DFT results

Crystal & Symmetry & System & Theory & Volume [Å³ per atom] \\
\hline
rhombohedral LaAuO$_{2}$ (lanthanum gold oxide) & R$\bar{3}$m & at 10 GPa & GGA-PBEsol & 17.5 \\